Simulation summary

- TeOF2 (space group Cmcm): DFT (r2SCAN) density 5.45 g/cm³, energy above competing phases 23 meV/atom, cohesive energy 3.51 eV/atom
- monoclinic Tc$_5$Pt$_3$B (space group #8): DFT (r2SCAN) density 14.54 g/cm³, cohesive energy 6.19 eV/atom, states at Fermi level 0.865 per eV per atom
- rhombohedral TiMoC$_2$ (space group #166): DFT (r2SCAN) density 6.85 g/cm³, cohesive energy 6.91 eV/atom, states at Fermi level 0.313 per eV per atom
- tetragonal Ni$_3$Be$_2$Si$_4$ (space group #139): DFT (r2SCAN) density 4.64 g/cm³, cohesive energy 4.70 eV/atom, states at Fermi level 0.325 per eV per atom